Calculated properties

trigonal Ba3Ru2BiO9 (space group #164) by optB86b-vdW → density of states within about 0.4 eV of the Fermi level 0.583 states/eV per atom
ThPtIn (space group P-62m) by GGA-PBEsol → lowest optical phonon at the zone centre (negative if imaginary) 75.77 cm⁻¹
tetragonal MgPd2Cu (space group #123), neutral boron at an interstitial site (B_i), calculated in a cell of 32 atoms by r2SCAN meta-GGA → density of states within about 0.4 eV of the Fermi level 0.250 states/eV per atom
α-germanium(II) sulfide, 2D sheet, 1-layer by r2SCAN+rVV10 → cleavage energy 0.47 J/m2
Cs2KInF4 (space group Cm) by r2SCAN meta-GGA → volume 24.9 Å³/atom
monoclinic HfZn3AlGa2 (space group #12) by HSEsol → bulk modulus 90 GPa
MoRu4Al3 (space group P4/mmm), neutral Al vacancy (site 2 of 3), 32-atom cell by r2SCAN meta-GGA → density of states within about 0.4 eV of the Fermi level 0.527 states/eV per atom
orthorhombic Zn5Se2Te3 (space group #44) by r2SCAN meta-GGA → mean electron effective mass 0.12 m_e
cubic Ta3Nb9Cr4 (space group #221) by PET-OMat-S (machine-learned potential) → formation energy 0.13 eV/atom
rhombohedral WSiC2 (space group #160) by PET-OMat-S (machine-learned potential) → bulk modulus 216 GPa
tetragonal Ta3Mo5 (space group #107) by r2SCAN+SOC (remark: doubtful: it includes the strain energy of another functional's geometry) → formation energy -0.14 eV/atom
CdSn3Se4 (space group P4/mmm), Bi substituting for Sn (site 2 of 2), 1 in 12 by GGA-PBEsol → density of states within about 0.4 eV of the Fermi level 0.186 states/eV per atom
Ti2Ir9Ni (space group P4/mmm), neutral Ni vacancy, 48-atom cell by r2SCAN meta-GGA → density of states within about 0.4 eV of the Fermi level 0.881 states/eV per atom
CuGaSi2O6 (space group R3) by MACE-MPA-0 (machine-learned potential) → bulk modulus 184 GPa
(11-20)-oriented hexagonal SrAuAs surface (space group #187), thickness t = 4.4 Å by WC → electron affinity 2.54 eV
rhombohedral La4Ti3O12 (space group #148), manganese replacing titanium (Mn_Ti) (site 2 of 2), sublattice concentration 1/6 by PBEsol+DMFT → largest lasting moment of a d shell in the paramagnet 2.933 μB, largest instantaneous moment of a d shell 3.142 μB